DFT results

Calculations on the (101) face of FeAuZn (P4/nmm) (11.3 Å thick layer) with r2SCAN+rVV10 (remark: doubtful) yield a spin polarization ratio near the Fermi energy of -29.67 %. With HSE06, we obtain for the (110) face of MnPt2Al (P4/mmm) (4.0 Å thick layer) (remark: not the ground state; doubtful) a spin polarization ratio near the Fermi energy of -10.99 %. With PBEsol, we obtain for CeIr2Ge2 (P4/nmm) a spin polarization ratio near the Fermi energy of 31.37 % and a largest on-site spin moment of 0.419 Bohr magnetons. Calculations on the (101) surface of Ru2Co2CuAl5 (P4/mmm) (11.6 Å film) with HISS (remark: doubtful) yield a spin polarization ratio near the Fermi energy of -7.88 %. With PBEsol+U, we obtain for the (100) surface of PrTiGe (P4/nmm) (4.0 Å film) a spin polarization ratio near the Fermi energy of 5.08 % and a largest on-site spin moment of 2.010 Bohr magnetons. With r2SCAN, we obtain for a film with its surfaces parallel to the (110) planes of YMnAu4 (approximately 8 Å thick, with Ag on the outermost Au sites) (remark: doubtful) a spin polarization ratio near the Fermi energy of -19.07 %. With PBEsol, we obtain for Be substituting for Fe in MnFe2Si (Fm-3m) (6.25% Be) (remark: doubtful: the average over energy may be far from the value at the Fermi level itself, and can even change the other way) a spin polarization ratio near the Fermi energy of 82.58 %. Calculations on the (110) surface of MnRhSb (F-43m) (6.4 Å film) with WC (remark: doubtful) yield a spin polarization ratio near the Fermi energy of -1.15 %.